According to PET-MAD-S 1.6 (machine-learned potential), TiNbMoP3 (R3) has an enthalpy of formation of -1.0 eV/atom.